Computed values

r²SCAN+rVV10 run on In2SbTe in No. 123 finished: magnetic moment = 0.00 μB/atom
DFT-r2SCAN run on CaCdGe2N4 in No. 82 finished: magnetic moment = 0.00 μB/atom
r²SCAN+rVV10 run on ScTaN2 in No. 194 finished: magnetic moment = 0.00 μB/atom
DFT-HSE06 run on Na2Ca3CuSb3 in Amm2 finished: magnetic moment = 0.00 μB/atom
DFT-r2SCAN run on Mg2Ir3Ge in No. 194 finished: magnetic moment = 0.00 μB/atom
DFT-r2SCAN run on K2BeTiO4 in I-4 finished: magnetic moment = 0.00 μB/atom
DFT-PBE run on Ta2BSe2 in No. 164 finished: magnetic moment = 0.00 μB/atom
r²SCAN+rVV10 run on Li3TlTiSe4 in No. 215 finished: magnetic moment = 0.00 μB/atom
DFT-r2SCAN run on Ce2ThO6 in No. 71 finished: magnetic moment = 0.00 μB/atom
DFT-r2SCAN run on ZrRhBe2 in No. 225 finished: magnetic moment = 0.00 μB/atom
DFT-r2SCAN run on holmium pyrogermanate (Ho2Ge2O7) in No. 227 (remark: 4f moments left out) finished: magnetic moment = 0.00 μB/atom
DFT-r2SCAN run on ScMnB2 in No. 62 finished: magnetic moment = 0.00 μB/atom